First-principles data

Task: estimate the r²SCAN+SOC result for a neutral Ru-on-Th antisite in ThRuSi3 (I4mm) (25-atom cell, from the pure elements) (remark: doubtful: it includes the strain energy of another functional's geometry).
Answer: ΔEf 4.16 eV

Q: What does MACE-MPA-0 (machine-learned potential) give for a neutral interstitial C atom in ordered Sc7Hf0.5Ti0.5 (Amm2) (32 atoms per supercell, pure elements as reference)?
A: The ΔEf is -1.33 eV.

Q: What does r2SCAN give for a neutral Sc-on-Hf antisite in Sc2HfTaC4 (P2/m) (32-atom cell, from the pure elements)?
A: The ΔEf is 1.65 eV.

Task: estimate the PBEsol result for a neutral In vacancy in Y6In2CO (Fm-3m) (30-atom cell, from the pure elements).
Answer: ΔEf 4.51 eV

Task: estimate the PBEsol result for a neutral vacancy on the Ni sublattice in L21 ScNi2Ga (32 atoms per supercell, pure elements as reference).
Answer: ΔEf 0.55 eV

Task: estimate the HSE06 result for a neutral Sb vacancy in YCd2SbO6 (R3) (40-atom cell, from the pure elements) (remark: doubtful: it includes the strain energy of another functional's geometry).
Answer: ΔEf 14.27 eV

Q: What does SevenNet-l3i5 (machine-learned potential) give for a neutral Nb vacancy (site 5 of 6) in TaNb6MoC4 (P3m1) (48-atom cell, from the pure elements)?
A: The ΔEf is 4.10 eV.

Q: What does HSE06 give for a neutral vacancy on the Ru sublattice in Sr2RuRhGe2 (P-4m2) (24 atoms per supercell, pure elements as reference) (remark: doubtful: it includes the strain energy of another functional's geometry)?
A: The ΔEf is 1.49 eV.

Q: What does N12 give for a neutral Fe-on-Mn antisite defect (8-fold site) in Mn5FeNi4 (P4/m) (30 atoms per supercell, pure elements as reference) (remark: doubtful: it includes the strain energy of another functional's geometry)?
A: The ΔEf is 0.32 eV.

Task: estimate the PBEsol result for a neutral vacancy on the Al sublattice in AgCd2AlSe4 (I-42m) (32 atoms per supercell, pure elements as reference).
Answer: ΔEf 4.47 eV

Task: estimate the r²SCAN+D3(BJ) result for a neutral vacancy on the Al sublattice in Y6Al2N (Fm-3m) (36 atoms per supercell, pure elements as reference).
Answer: ΔEf 3.51 eV

Q: What does rVV10 give for the neutral N self-interstitial in CaB2N4H16 (C2/m) (69 atoms per supercell, pure elements as reference)?
A: The ΔEf is 0.90 eV.

Task: estimate the r²SCAN+rVV10 result for the neutral Br self-interstitial in SnBr2 (P63/m) (supercell of 36 atoms, under tin-rich conditions).
Answer: ΔEf 2.34 eV

Q: What does r2SCAN give for a neutral As-on-In antisite defect (site 4 of 7) in In7P4As3 (Cm) (42 atoms per supercell, pure elements as reference) (remark: doubtful)?
A: The ΔEf is 2.08 eV.

Task: estimate the optB88-vdW result for the neutral Zr self-interstitial in ZrPt2Si2 (P4/nmm) (40 atoms per supercell, pure elements as reference) (remark: doubtful: it includes the strain energy of another functional's geometry).
Answer: ΔEf 4.39 eV

Task: estimate the r²SCAN+rVV10 result for a neutral Fe-on-Al antisite defect in FeAlF6 (P-31c) (48 atoms per supercell, pure elements as reference) (remark: doubtful: it includes the strain energy of another functional's geometry).
Answer: ΔEf 5.17 eV

Q: What does PET-OMat-S (machine-learned potential) give for a neutral Ti-on-Ga antisite defect (next to 8 Ga and 4 Ti) in TiNbGa6 (P4/mmm) (32 atoms per supercell, pure elements as reference)?
A: The ΔEf is -0.04 eV.

Q: What does SevenNet-l3i5 (machine-learned potential) give for a neutral Ta-on-Fe antisite in Ta2Fe3Co (R-3m) (24-atom cell, from the pure elements)?
A: The ΔEf is 0.62 eV.

Q: What does vdW-DF2 give for a neutral interstitial H atom in Mn2CuAs2O8 (P-1) (26 atoms per supercell, pure elements as reference) (remark: doubtful: it includes the strain energy of another functional's geometry)?
A: The ΔEf is 0.34 eV.

Q: What does PBEsol give for a neutral Hf vacancy (site 3 of 3) in Hf3Zr3CN3 (P1) (30-atom cell, from the pure elements)?
A: The ΔEf is 3.23 eV.

Q: What does N12 give for a neutral S vacancy (next to 3 Cd and 1 Zn) in Cd2HgZnS4 (P1) (32-atom cell, from the pure elements) (remark: doubtful: it includes the strain energy of another functional's geometry)?
A: The ΔEf is 2.51 eV.

Q: What does PBEsol+D3(BJ) give for the neutral Hg self-interstitial in ordered Mg0.25Cd0.5Hg0.25S (Pm) (32 atoms per supercell, pure elements as reference) (remark: doubtful: it includes the strain energy of another functional's geometry)?
A: The ΔEf is 1.66 eV.

Q: What does PBEsol give for a neutral vacancy on the O sublattice (next to 4 La) in La3Y2LuO9 (P3m1) (45 atoms per supercell, pure elements as reference)?
A: The ΔEf is 6.47 eV.

Q: What does rev-vdW-DF2 give for a neutral vacancy on the Se sublattice (site 1 of 10) in Ta4MoSe10 (Cm) (45 atoms per supercell, pure elements as reference) (remark: doubtful: it includes the strain energy of another functional's geometry)?
A: The ΔEf is 2.71 eV.

Q: What does r2SCAN give for a neutral vacancy on the Te sublattice (site 3 of 3) in Pb4SnSe2Te3 (Imm2) (30 atoms per supercell, pure elements as reference)?
A: The ΔEf is 2.24 eV.

Task: estimate the r2SCAN result for a neutral vacancy on the Pt sublattice (4-fold site) in Ba2Pt3PdGe4 (P-4m2) (30 atoms per supercell, pure elements as reference).
Answer: ΔEf 1.59 eV

Task: estimate the PBEsol result for a neutral Zn-on-Al antisite defect in ZnAl (P4/nmm) (supercell of 32 atoms, under zinc-rich conditions).
Answer: ΔEf 0.11 eV

Task: estimate the HSE06 result for a neutral vacancy on the Ni sublattice in TiNi2Si2 (I4/mmm) (25 atoms per supercell, pure elements as reference) (remark: doubtful: it includes the strain energy of another functional's geometry).
Answer: ΔEf 1.32 eV

Task: estimate the HSE06 result for a neutral vacancy on the Fr sublattice in FrYO2 (P63/mmc) (32 atoms per supercell, pure elements as reference) (remark: doubtful: it includes the strain energy of another functional's geometry).
Answer: ΔEf 2.46 eV

Task: estimate the PBEsol result for a neutral interstitial O atom in HfCo6As4 (P-6m2) (33 atoms per supercell, pure elements as reference).
Answer: ΔEf 1.24 eV

Q: What does r²SCAN+rVV10 give for a neutral Hf-on-Cr antisite (site 1 of 3) in CrHfCN (P3m1) (48-atom cell, from the pure elements) (remark: doubtful: it includes the strain energy of another functional's geometry)?
A: The ΔEf is -2.31 eV.

Q: What does r2SCAN give for a neutral vacancy on the P sublattice in RhP3 (Im-3) (supercell of 32 atoms, under rhodium-rich conditions)?
A: The ΔEf is 2.63 eV.